1. CoPd3GeSi3 (Pm, no. 6), under 2 GPa pressure: DFT-PBE atomic volume 14 Å³/atom
2. O3-NaCrO2, -1% uniaxial strain parallel to [1-100]: DFT (LDA) (remark: not the ground state) atomic volume 10 Å³/atom